DFT results

crystal & symmetry & functional & result \\
\hline
Br2 Cl1 Cs1 Ge1 & Pmn2$_{1}$, no. 31 & r2SCAN+rVV10 & formation energy -1.35 eV/atom \\
Cl6 Cu2 Re1 & R$\bar{3}$, no. 148 & HSE06 & computed least direct gap 2.27 eV \\